Calculated properties

DFT (PBE) run on LiMg2 (P63/mmc, No. 194), +2% uniaxial strain along [0001] finished: mean transverse strain = -0.118 %
DFT (PBE) run on N2ScY (P3m1, No. 156), +2% uniaxial strain along [0001] finished: mean transverse strain = -0.349 %